crystal  space group  method  remark  result
tetragonal SbO2 (antimony tetroxide)  P42/mnm  PBE+D3  -  near-Fermi-level density of states (DOS, window half-width ≈ 0.2 eV) 0.320 states/eV per atom
cubic Ni-Cu compound NiCu  Pm-3m  rSCAN  doubtful  near-Fermi-level density of states (DOS, window half-width ≈ 0.2 eV) 1.194 states/eV per atom; spin polarisation of the electronic states near the Fermi level -73.36 %